Calculated properties

[r2SCAN+rVV10] freestanding (001)-oriented tetragonal ZrO₂ (P42/nmc) thin film with a thickness of 6 cation layers, hkl in the 3.6 × 3.6 × 5.2 Å cell setting, O → 2 Cl substitution at a coverage of 1 per 26 Å² on each surface (remark: not checked against measurements; it may have no barrier to the lower form; only metastable): surface energy (mean of both faces, relative to the crystal and free HCl and H2O at 0 K) = 1.33 J/m², energy relative to the bulk monoclinic (P21/c) phase and free HCl and H2O at 0 K = 419.2 meV per cation, energy change from the bare film (per O replaced by 2 Cl, taking up HCl and giving off H2O, negative if favorable) = -0.510 eV, energy above the lowest structure found for this film = 169 meV per cation, magnitude of the difference between its faces' vacuum levels = 0.00 eV, change in ionisation energy from the bare film (from the bulk band edge, mean of both faces) = 1.30 eV
[HSE06 on r2SCAN+rVV10 geometries] Pca2_1 HfO₂ (100) slab in vacuum (6 cation layers), ε_biaxial = -1.5%, bare slab, polar axis ∥ [001] (remark: not checked against measurements): surface energy (mean of both faces, relative to the equally strained crystal) = 1.53 J/m², energy relative to the bulk monoclinic (P21/c) phase without strain = 489.1 meV per cation, energy of the equally strained crystal that it was cut from relative to the bulk monoclinic (P21/c) phase without strain = 97.7 meV per cation, magnitude of the difference between its faces' vacuum levels = 0.00 eV